formula & symmetry & case & functional & remark & result \\
\hline
α-cristobalite SiO2(101) with 4.9 single silanols per nm² & - & band of the Si-O stretch of O bonded to Hf and Si (mixed with the bend of OH bonded to Hf and Si; one mode per cell) at the reacting site after the step O-HfCl3* + N2H4 → O-HfCl2(NHNH2)* + HCl (earlier: HfCl4 binds at O-H and loses Cl as HCl), 1.6 nm² cell & rev-vdW-DF2 & such values missed their lab check in r2SCAN+rVV10; the product may have lower forms & harmonic vibrational wavenumber ν̃ 1005 cm^-1 \\
β-Si$_{3}$N$_{4}$(0001) surface terminated with 6.0 NH$_{2}$ and 6.0 NH per nm² & - & band of the antisymmetric N-H stretch of NH2 bonded to Si (one mode per cell) at the reacting site after the step Mo(CO)6 → Mo(CO)5* + CO, 1.5 nm² cell & DFT-PBEsol & such values missed their lab check in r2SCAN+rVV10; the product may have lower forms & harmonic vibrational wavenumber ν̃ 3489 cm^-1 \\
Si(111) with adsorbed H covering the rest of the surface & - & band of the bend of SiH bonded to three Si (2 modes per cell) at the reacting site after the step SiH4(g) → SiH3* + H* (at two neighbouring top atoms (bare Si and bare Si)), 1.2 nm² cell & DFT-PBEsol & the product may have lower forms & intensity-weighted average harmonic wavenumber 591 cm^-1 \\
4H-carborundum & - & C–C defect pair (C$_\text{i}$–C$_\text{i}$), 4H polytype, charge 0, Cs symmetry, local vibrational mode: the 3rd highest of 7, mainly a stretch of C-C & PBEsol at r2SCAN's lattice & - & ω$_{harm}$ 1318 cm^-1 \\
monoclinic HfO2 & P21/c & C on O's site next to S on O's site, charge -2, at a 4-fold site of O and a 3-fold site of O, C1 symmetry, local vibrational mode: the only one & DFT (r2SCAN) & its lab check passed, but had no case like this; may lie within the host's longitudinal optical band & ω$_{harm}$ 869 cm^-1; harmonic frequency with ¹³C substituted for ¹²C at the defect C atom 842 cm^-1 \\
alpha-aluminium oxide & - & C–C defect pair (CAl–CO), charge -1, C1 symmetry, local vibrational mode: the 2nd highest of 3 & RPBE at r2SCAN's lattice & its lab check passed, but had no case like this & ω$_{harm}$ 943 cm^-1 \\
diamond-cubic Ge & Fd-3m & Si on Ge's site next to interstitial H, at the measured lattice, charge +1, C3v symmetry, local vibrational mode: the 3rd highest of 4, a bend or wag of H across its bonds to Si and Ge, 2-fold degenerate & DFT (r2SCAN) & - & ω$_{harm}$ 362 cm^-1; harmonic vibrational frequency (64-site supercell, single k-point) 369 cm^-1; ω$_{harm}$ (defect ²⁸Si → ³⁰Si) 361 cm^-1 \\
gaseous ZnClI & - & name: chloroiodozinc & ωB97X-D3(BJ) & - & harmonic vibrational frequency of mode 1 of 4 (ascending order) 88 cm^-1; harmonic vibrational frequency of mode 2 of 4 (ascending order) 88 cm^-1; harmonic vibrational frequency of mode 3 of 4 (ascending order) 236 cm^-1; harmonic vibrational frequency of mode 4 of 4 (ascending order) 467 cm^-1 \\